Simulation summary

amorphous In-Ga-Zn oxide (In:Ga:Zn = 3:2:1), O atom (neighbours Ga at 1.92 Å (which has 3 O), In at 2.13 Å (6 O), In at 2.16 Å (5 O); 3.0 Å from the defect) at an O vacancy (charge 0; the missing O was bonded to 3 In and 1 Ga; nearest metals Ga at 1.4 Å, In at 1.8 Å, In at 2.3 Å, In at 2.9 Å and Ga at 3.7 Å) by LAK on r2SCAN geometries (remark: such values missed their lab check; a learned potential made the glass; the structure isn't a minimum in HSE06) -> quadrupole coupling C_Q of ¹⁷O 2.38 MHz, field-gradient asymmetry η 0.83
Al(CH3)2I(ads) on Cu(111) by detailed balance with unit sticking on r2SCAN+rVV10//rev-vdW-DF2 (remark: the same calculation in rev-vdW-DF2 missed its lab check on binding energies) -> log10 of the desorption rate constant in s⁻¹ (200 °C) -4.1, log10 of the desorption rate constant in s⁻¹ (300 °C) -0.5, log10 of the desorption rate constant in s⁻¹ (400 °C) 2.0